| Crystal | Symmetry | Method | Correlation part of the cohesive energy [eV/atom] |
|---|---|---|---|
| alpha-quartz GeO2 | P3121 | derived from AFQMC on cohesion (with the RPA's size correction) | 2.03 |